First-principles data

[r²SCAN+rVV10] clean (0001) facet of β-Si3N4, etch step *NH2 + *NH → *N + NH3(g) (NH3 forming from NH2 and a neighbouring NH; once the site has reacted with 3 HCl), surface unit cell of 1.50 nm² (remark: not checked against measurements; the initial surface may have a lower form; the surface is metastable, as it has a lower form): activation energy = 1.06 eV, energy barrier of the back reaction from the adsorbed products = 1.45 eV, max_(i<j) (Ej − Ei) along the reaction path, including desorption = 2.12 eV